Within rev-vdW-DF2, the reaction Nb(CH3)3Cl2* → Nb(CH3)2Cl2* + CH3* on Si-terminated NbSi2(10-12) precovered with 9.8 H per nm² (1.53 nm² cell) (remark: the layer rearranges into a higher form than its reference, and a lower one may exist) is found to have a Nb-C distance in the transition state (breaking bond) of 3.20 Å, a magnitude of the transition state's imaginary frequency (rigid slab) of 168 cm-1, a net Bader charge on the adsorbate in the transition state of -1.22 e and a zero-point correction to the forward barrier of -0.03 eV.